At the RPBE//rev-vdW-DF2 level, the dissociation step *Al(CH₃)₃ → *Al(CH₃)₂ + *CH₃ on O/Ru(0001) with 9.8 O atoms per nm² already on the surface (periodic surface cell of 1.02 square nanometres) (remark: any barrier to entering the layer is left out; no saddle, as the path falls straight to the products; the top lies below the separated reactants or products) shows a peak energy of the proposed reaction pathway with respect to the gaseous reactant of -0.19 eV.
According to RPBE//rev-vdW-DF2, the reaction Ni(PF3)4* → Ni(PF3)3* + PF3* on Al/Ni-terminated NiAl(110) precovered with 4.9 C2H5 per nm² (1.64 nm² cell) (remark: no saddle was found on the path) has a peak energy of the proposed reaction pathway with respect to the gaseous reactant of 1.80 eV and a change in energy of the proposed path's highest point on going from the clean to the covered surface, both measured from the gas of 0.14 eV.
According to RPBE//rev-vdW-DF2, the reaction H2* → 2 H* on Rh(111) precovered with 2.5 (MeCp) per nm² (1.57 nm² cell) (remark: any barrier to entering the layer is left out; no saddle, as the path falls straight to the products) has a peak energy of the proposed reaction pathway with respect to the gaseous reactant of 0.36 eV.
According to rev-vdW-DF2, *Ir(CH₂CHCH₂)(CO)₃ → *Ir(CH₂CHCH)(CO)₃ + *H on NH*-precovered Ir(211), 7.7 NH* nm⁻² (periodic surface cell of 1.82 square nanometres) (remark: this method missed its lab check on clean surfaces' barriers; the barrier may be far too high, as the path may not begin at the reactant's lowest pose; the barrier may be far too high, as the top wasn't joined to the reactant; no saddle, as the path falls straight to the products; further bonds break past the saddle) has a peak energy of the proposed reaction pathway with respect to the gaseous reactant of -1.98 eV.